[HSE06-D3(BJ)//r2SCAN+rVV10] a-SiO2 with 4.1 F/nm², ligand transfer F* + BBr3 → Br* + BFBr2, which hands Br to a top Si atom (originally bonded to 3 O and 1 F), 1.45 nm² surface cell (remark: not checked against measurements; one patch of a glass that a learned potential made; the surface is metastable, as it has a lower form): reactant adsorption energy before reaction (negative means binding) = -0.65 eV, ΔE (separated reactants → separated products) = -0.09 eV, final-state energy before desorption, relative to the separated reactants = -0.51 eV, desorption energy of the gaseous reaction product = 0.42 eV